DFT results

## NaBiSeS (R3m)
r2SCAN+rVV10 shifted to the HSE06 gap results
refractive index at long wavelengths: 3.03
electronic permittivity: 9.16
refractive index at 589 nm: 3.51
birefringence at long wavelengths: 0.242
birefringence at 589 nm: 0.367
onset of direct absorption at 1 per μm: 2.36 eV

## Li2PuSnBr8 (P-1)
r2SCAN+rVV10 shifted to the HSE06 gap results
refractive index at long wavelengths: 2.23
electronic permittivity: 4.97
refractive index at 589 nm: 2.08
birefringence at long wavelengths: 0.418
birefringence at 589 nm: 0.270
onset of direct absorption at 1 per μm: 1.07 eV

## Ti3O5F (P-1)
r2SCAN+U shifted to the HSE06 gap results
refractive index at long wavelengths: 2.31
electronic permittivity: 5.35
refractive index at 589 nm: 2.51
birefringence at long wavelengths: 0.290
birefringence at 589 nm: 0.569
onset of direct absorption at 1 per μm: 1.71 eV

## BaCa2Bi2 (P-3m1)
r2SCAN+rVV10 shifted to the HSE06 gap results
refractive index at long wavelengths: 2.91
electronic permittivity: 8.48
refractive index at 589 nm: 3.93
birefringence at long wavelengths: 0.054
birefringence at 589 nm: 0.395
onset of direct absorption at 1 per μm: 1.74 eV

## Ba3Pb2(BO3)3Cl (C222_1)
r2SCAN shifted to the HSE06 gap+SOC results
refractive index at long wavelengths: 1.91
electronic permittivity: 3.66
refractive index at 589 nm: 1.96
birefringence at long wavelengths: 0.014
birefringence at 589 nm: 0.014
Abbe number: 26

## CsAgBr6 (P-1)
r2SCAN+rVV10 shifted to the HSE06 gap results
refractive index at long wavelengths: 2.84
electronic permittivity: 8.09
refractive index at 589 nm: 2.14
birefringence at long wavelengths: 1.871
birefringence at 589 nm: 1.706
onset of direct absorption at 1 per μm: 1.06 eV

## Rb3IO4 (Imm2)
r2SCAN shifted to the HSE06 gap results
refractive index at long wavelengths: 1.73
electronic permittivity: 2.99
refractive index at 589 nm: 1.77
birefringence at long wavelengths: 0.142
birefringence at 589 nm: 0.163
Abbe number: 26

## BiCdIrO6 (P-31c)
r2SCAN shifted to the HSE06 gap results
refractive index at long wavelengths: 4.33
electronic permittivity: 18.7
refractive index at 589 nm: 2.93
birefringence at long wavelengths: 2.161
birefringence at 589 nm: 0.319
onset of direct absorption at 1 per μm: 0.89 eV

## Na3Ce2AcS6 (C2/m)
r2SCAN+rVV10 shifted to the HSE06 gap results
refractive index at long wavelengths: 2.06
electronic permittivity: 4.24
refractive index at 589 nm: 2.12
birefringence at long wavelengths: 0.102
birefringence at 589 nm: 0.116
Abbe number: 24

## CsTmS2 (P63/mmc)
r2SCAN+rVV10 shifted to the HSE06 gap results
refractive index at long wavelengths: 2.18
electronic permittivity: 4.73
refractive index at 589 nm: 2.27
birefringence at long wavelengths: 0.041
birefringence at 589 nm: 0.050
Abbe number: 17

## ZrVO4 (Cmmm)
r2SCAN+U shifted to the HSE06 gap results
refractive index at long wavelengths: 2.31
electronic permittivity: 5.31
refractive index at 589 nm: 2.40
birefringence at long wavelengths: 0.165
birefringence at 589 nm: 0.193
Abbe number: 17

## HgMnGa4Se8 (C2)
r2SCAN+rVV10 shifted to the HSE06 gap results
refractive index at long wavelengths: 2.64
electronic permittivity: 6.95
refractive index at 589 nm: 2.93
birefringence at long wavelengths: 0.024
birefringence at 589 nm: 0.063
onset of direct absorption at 1 per μm: 2.21 eV

## SrAs2O6 (P63/mcm)
r2SCAN shifted to the HSE06 gap results
refractive index at long wavelengths: 1.79
electronic permittivity: 3.20
refractive index at 589 nm: 1.81
birefringence at long wavelengths: 0.037
birefringence at 589 nm: 0.040
Abbe number: 57

## SrLaFeRuO6 (Pc)
r2SCAN+U shifted to the HSE06 gap results
refractive index at long wavelengths: 2.71
electronic permittivity: 7.37
refractive index at 589 nm: 2.02
birefringence at long wavelengths: 0.308
birefringence at 589 nm: 2.385
onset of direct absorption at 1 per μm: 1.79 eV

## Ag2MnF8 (P-3m1)
r2SCAN+U shifted to the HSE06 gap results
refractive index at long wavelengths: 2.33
electronic permittivity: 5.45
refractive index at 589 nm: 3.04
birefringence at long wavelengths: 1.329
birefringence at 589 nm: 2.576
onset of direct absorption at 1 per μm: 2.48 eV

## SrCaPI (R3m)
r2SCAN+rVV10 shifted to the HSE06 gap results
refractive index at long wavelengths: 2.32
electronic permittivity: 5.39
refractive index at 589 nm: 2.54
birefringence at long wavelengths: 0.000
birefringence at 589 nm: 0.040
onset of direct absorption at 1 per μm: 2.54 eV

## LaGaO3 (I4/mcm)
r2SCAN shifted to the HSE06 gap results
refractive index at long wavelengths: 2.08
electronic permittivity: 4.33
refractive index at 589 nm: 2.12
birefringence at long wavelengths: 0.050
birefringence at 589 nm: 0.053
Abbe number: 40

## ZrHSeCl (R3m)
r2SCAN+rVV10 shifted to the HSE06 gap results
refractive index at long wavelengths: 2.66
electronic permittivity: 7.10
refractive index at 589 nm: 2.91
birefringence at long wavelengths: 0.307
birefringence at 589 nm: 0.460
Abbe number: 6.6

## Cu2ZnB2O6 (P21/c)
r2SCAN shifted to the HSE06 gap results
refractive index at long wavelengths: 1.83
electronic permittivity: 3.35
refractive index at 589 nm: 1.87
birefringence at long wavelengths: 0.244
birefringence at 589 nm: 0.275
Abbe number: 29

## Tl2NbCl6 (I4/mmm)
r2SCAN+rVV10 shifted to the HSE06 gap results
refractive index at long wavelengths: 2.06
electronic permittivity: 4.23
refractive index at 589 nm: 2.13
birefringence at long wavelengths: 0.075
birefringence at 589 nm: 0.091
onset of direct absorption at 1 per μm: 2.99 eV

## Fr2SnCl6 (Fm-3m)
r2SCAN+rVV10 shifted to the HSE06 gap results
refractive index at long wavelengths: 1.76
electronic permittivity: 3.08
refractive index at 589 nm: 1.78
Abbe number: 38
onset of direct absorption at 1 per μm: 4.30 eV
theoretical onset above band gap: 0.28 eV

## GeV4Se4S4 (F-43m)
r2SCAN shifted to the HSE06 gap results
refractive index at long wavelengths: 3.64
electronic permittivity: 13.3
refractive index at 589 nm: 3.72
onset of direct absorption at 1 per μm: 0.78 eV
theoretical onset above band gap: 0.03 eV
onset of direct absorption at 10 per μm: 1.03 eV

## Co-Cl boracite (Co3B7O13Cl) (R3c)
r2SCAN+U shifted to the HSE06 gap results
refractive index at long wavelengths: 1.74
electronic permittivity: 3.03
refractive index at 589 nm: 1.76
birefringence at long wavelengths: 0.020
birefringence at 589 nm: 0.021
Abbe number: 60

## wadeite-type Rb2ZrSi3O9
r2SCAN shifted to the HSE06 gap results
refractive index at long wavelengths: 1.64
electronic permittivity: 2.68
refractive index at 589 nm: 1.65
birefringence at long wavelengths: 0.026
birefringence at 589 nm: 0.028
Abbe number: 61

## C10H20N4O3 (P-1)
r2SCAN+rVV10 shifted to the HSE06 gap results
refractive index at long wavelengths: 1.62
electronic permittivity: 2.61
refractive index at 589 nm: 1.63
birefringence at long wavelengths: 0.102
birefringence at 589 nm: 0.110
Abbe number: 53

## LaNiO2(O2) (P-1)
r2SCAN+U shifted to the HSE06 gap results
refractive index at long wavelengths: 2.22
electronic permittivity: 4.91
refractive index at 589 nm: 2.38
birefringence at long wavelengths: 0.372
birefringence at 589 nm: 0.551
onset of direct absorption at 1 per μm: 2.71 eV

## SrIn2P2 (P63/mmc)
r2SCAN+rVV10 shifted to the HSE06 gap results
refractive index at long wavelengths: 3.14
electronic permittivity: 9.89
refractive index at 589 nm: 3.66
birefringence at long wavelengths: 0.155
birefringence at 589 nm: 0.137
onset of direct absorption at 1 per μm: 1.31 eV

## CdMnBr4 (P2/m)
r2SCAN+U+rVV10 shifted to the HSE06 gap results
refractive index at long wavelengths: 1.97
electronic permittivity: 3.89
refractive index at 589 nm: 2.02
birefringence at long wavelengths: 0.043
birefringence at 589 nm: 0.048
Abbe number: 27

## AmPO4 monazite
r2SCAN shifted to the HSE06 gap results
refractive index at long wavelengths: 1.83
electronic permittivity: 3.35
refractive index at 589 nm: 1.86
birefringence at long wavelengths: 0.045
birefringence at 589 nm: 0.049
Abbe number: 28

## Cu3Zn(OH)6Cl2 (R-3m)
r2SCAN shifted to the HSE06 gap results
refractive index at long wavelengths: 1.79
electronic permittivity: 3.21
refractive index at 589 nm: 1.83
birefringence at long wavelengths: 0.076
birefringence at 589 nm: 0.097
Abbe number: 27

## C8H12CuN6O4 (P-1)
r2SCAN+rVV10 shifted to the HSE06 gap results
refractive index at long wavelengths: 1.69
electronic permittivity: 2.87
refractive index at 589 nm: 1.73
birefringence at long wavelengths: 0.134
birefringence at 589 nm: 0.165
Abbe number: 23

## C15H10Cl2O (P-1)
r2SCAN+rVV10 shifted to the HSE06 gap results
refractive index at long wavelengths: 1.92
electronic permittivity: 3.70
refractive index at 589 nm: 2.05
birefringence at long wavelengths: 0.658
birefringence at 589 nm: 0.872
onset of direct absorption at 1 per μm: 3.03 eV